DFT results

Within r2SCAN on HSE06 geometries, B on Si's site next to Ga on Si's site in α-quartz SiO2 (P3221) (charge -1, spin 1/2, about C1 symmetry, nucleus: O with 1 B at 1.53 Å and 1 Ga at 1.91 Å, with the most spin) is found to have a CQ(¹⁷O) of -12.0 MHz and a Voronoi spin population of the atom of 0.806 electrons.

The point defect Mo_i in monoclinic hafnium oxide (P21/c) (charge +1, spin 1/2, about C1 symmetry, nucleus: O with 3 Hf at 2.12 to 2.21 Å and 1 Mo at 2.15 Å, 2.15 Å from the atom with the most spin) was studied in r2SCAN on HSE06 geometries, where its CQ(¹⁷O) equals -2.44 MHz and its Voronoi spin population of the atom equals 0.024 electrons.